Within DFT-PBEsol, Co3Ni7 (space group C2/m) is found to have a unit-cell parameter a of 12.50 Å, a b-axis length of 3.450 Å and a c-axis lattice parameter of 4.913 Å.
Hf3Ni2Si4 (space group C2/m) was studied in DFT (r2SCAN), where its unit-cell parameter a equals 9.557 Å, its b-axis length equals 3.907 Å, its c-axis lattice parameter equals 7.591 Å, its volumetric mass density equals 9.484 g/cm³, its average nearest-neighbor distance equals 2.386 Å and its β (conventional cell) equals 109.0 °.
An Al-for-Ge substitution (Al_Ge) (4-fold site) in Ca2Pd4SnGe3 (space group C222) (1 out of 9) was studied in DFT (r2SCAN), where its unit-cell parameter a equals 6.050 Å, its b-axis length equals 6.055 Å, its c-axis lattice parameter equals 10.65 Å, its average nearest-neighbor distance at the 4-coordinate dopant site equals 2.630 Å and its relative change in volume per atom equals -0.225 %.
Within r2SCAN+rVV10, an Au-for-Pt substitution (Au_Pt) in Pt3NiSe8 (space group R-3m) (1 out of 12) is found to have a unit-cell parameter a of 7.298 Å, a c-axis lattice parameter of 17.07 Å, an average nearest-neighbor distance at the 6-coordinate dopant site of 2.569 Å and a relative change in volume per atom of 0.041 %.